DFT results

Crystal, Space group, Method, Result
LaYMgZn, P4mm, r2SCAN meta-GGA, L* (CIELAB colour) 81; CIELAB red-green coordinate a* 2; CIE b* 1; C* (CIELAB color) 2
Al2Ga7Mg2, P-1, r2SCAN meta-GGA, unsigned quadrupole coupling constant (QCC) of Al 3.15 MHz; maximum aluminum nuclear quadrupole resonance (NQR) frequency 0.875 MHz
ZnP3, Pmmn, r2SCAN meta-GGA, L* (CIELAB colour) 63; CIELAB red-green coordinate a* 13; CIE b* -2; C* (CIELAB color) 13
Ta2Rb3NCl10, I4/mmm, HSE06 hybrid DFT, "computed min. direct gap 3.91 eV; computed Eg (with SOC) 3.79 eV; computed direct gap Eg,dir with spin-orbit coupling included 3.82 eV"
Al2Ti5C2N, R-3m, r2SCAN meta-GGA, electric field gradient Vzz at N -0.13 ×10²¹ V/m²; ηQ(N) 0.00; unsigned quadrupole coupling constant (QCC) of N 0.066 MHz; maximum nitrogen nuclear quadrupole resonance (NQR) frequency 0.050 MHz
Cs4Y3NpTe8, R-3m, r2SCAN+rVV10, hole effective density of states (Nv) at 300 K 1.2e+19 cm⁻³; energy separation to the next valence band of the same spin 0.16 eV; energy separation between the spin-up and spin-down valence-band maxima 0.64 eV
AlIrV2, F-43m, r2SCAN meta-GGA, electronic density of states at the Fermi level N(EF) 0.54 per eV per atom
Ga4Ir2NiCa, R-3m, r2SCAN meta-GGA, enthalpy of formation -0.5 eV atom⁻¹